{"formula": "rhombohedral In₂Lu₂Te₃Se", "sg": "R3m", "xc": "r²SCAN", "net spin moment [μB per atom]": 0.00}
{"formula": "monoclinic ZnAg₂SiO₄", "sg": "P2₁", "xc": "r²SCAN, averaged at 300 K, over all directions", "average hole effective mass [m₀]": 3.71}